According to PBEsol, SrCaB4C4 (I422) has a polycrystalline longitudinal sound velocity of 8.979 km/s, a S-wave velocity of the polycrystalline material of 5.415 km/s and an elastic-constant Debye temperature TD of 801.0 K.

According to r2SCAN, GaIn4N5 (gallium indium nitride) (I4/m) has a C33 of 292.9 GPa, a C44 of 141.9 GPa, an isotropic Poisson ratio (VRH) of 0.253, a polycrystalline longitudinal sound velocity of 6.455 km/s, a S-wave velocity of the polycrystalline material of 3.711 km/s and an elastic-constant Debye temperature TD of 535.0 K.

According to SG4, Y3LuGa4 intermetallic (Cm) has a V/N of 22.8 Å³/atom.

At the PBEsol level, Y2PtN2 (yttrium platinum nitride) (I4/mmm) shows a minimum optical phonon frequency ω_min at the Γ point (imaginary modes negative) of 113.0 cm⁻¹.

At the PBEsol+DMFT level, L10 TiAl (strained +3.6% in shear between [001] and [110]) shows a largest lasting magnetic moment of any d shell in the paramagnetic regime of 0.300 Bohr magnetons, a largest instantaneous d-electron local moment of 1.660 Bohr magnetons and a quasi-particle mass in units of the bare band mass of 1.298.

At the MEAM (force field) level, L12 Fe3Pt (Pm-3m) (+2.4% equibiaxial strain in (110), other strain components zero) shows a ΔE vs. the undeformed cell of 19.16 meV atom⁻¹ and an average in-plane stress (tensile positive) of 9.521 GPa.

At the r2SCAN level, K2AcLaO4 (potassium actinium lanthanum oxide) (P2/m) shows a V/N of 19.4 Å³/atom.

According to PBEsol, Rb6OTe2 (Fm-3m) (at the lattice parameters of Cs6OTe2) has a calculated lowest direct bandgap of 1.198 eV.

At the HISS level, TiRhAu intermetallic (C2/c) shows an elastic-constant Debye temperature TD of 258.0 K.

At the LDA level, rock-salt InP (+1% equibiaxial strain in (110), other strain components zero) shows a density of electronic states g(E) within roughly 0.2 eV on either side of the Fermi level of 0.528 states/eV per atom, an average electron speed at the Fermi level of 7.741 10⁵ m/s, a ΔE vs. the undeformed cell of 2.338 meV atom⁻¹ and an average in-plane stress (tensile positive) of 1.989 GPa.

At the HSE06 level, Pb4ZnS5 (lead zinc sulfide) (I4) (at the lattice parameters of Pb4CdS5) shows a mean nearest-neighbor separation of 2.631 Å and a mean bond length between the Zn site and its 5 nearest neighbours of 2.558 Å.

According to r2SCAN, Au2CaSnSe2Te2 (C2) (remark: doubtful) has a conduction-band effective mass of 0.65 m_0.

At the PBEsol level, Hf2GeTiO8 (Cmm2) (at the lattice parameters of Hf2ZrTiO8) shows a mean electronic dielectric constant ε∞ of 5.503 and a direction-averaged n(0) of 2.346.

At the r2SCAN-L level, Y6BiO12 (yttrium bismuth oxide) (R-3) (under uniaxial strain of -2.4% in the [0001] direction) shows a calculated band gap Eg of 0.00 eV.

At the vdW-DF-cx level, LiVOsPb intermetallic (F-43m) shows a G_VRH of 34.80 GPa, a Hill-averaged Young's modulus of 97.59 GPa, a C11 of 204.9 GPa, a C12 of 146.9 GPa and a C44 of 39.31 GPa.

According to r2SCAN+D3(BJ), TiZrSSe3 (P3m1) (remark: without LO-TO splitting) has a highest-frequency Γ mode without LO–TO splitting of 332 cm⁻¹.

According to PBEsol, CdBe3S3Se (Pmm2) has a harmonic average of the effective mass of holes over crystal directions of 0.484 m_0, a G_VRH of 42.51 GPa, a Hill-averaged Young's modulus of 108.7 GPa, an isotropic Poisson ratio (VRH) of 0.279 and a polycrystalline longitudinal sound velocity of 6.033 km/s.

At the r2SCAN level, SrPtAs (strontium platinum arsenide) (I4_1md) shows a formation enthalpy of -1.17 eV/atom.

According to r2SCAN, TiGe3O8 (C222) has a G_VRH of 84.15 GPa, a Hill-averaged Young's modulus of 221.0 GPa, a highest Gamma-point phonon wavenumber of the calculated cell of 840.1 cm⁻¹, a ΔH_mix relative to TiO2 (I41/amd) and GeO2 (I41/amd) of 15.78 meV atom⁻¹, an isotropic Poisson ratio (VRH) of 0.313 and a polycrystalline longitudinal sound velocity of 7.790 km/s.

At the SCAN+rVV10 level, Mg3Sc intermetallic (P6_3/mmc) shows a V/N of 22.5 Å³/atom.

At the r2SCAN level, Ti3Ag4 intermetallic (I4/mmm) shows a V/N of 16.9 Å³/atom.

At the GAM level, Mn3Ni (Pm-3m) (remark: doubtful: a missing or small moment may come from starting with too little spin, or none) shows a density of electronic states g(E) within roughly 0.2 eV on either side of the Fermi level of 1.441 states/eV per atom.

At the r2SCAN level, Mg3Ca intermetallic (P6_3/mmc) shows a room-temperature resistivity of 13.0 micro-ohm cm.

At the LDA level, NbWB2 (niobium tungsten boride) (Amm2) shows a V/N of 10.5 Å³/atom.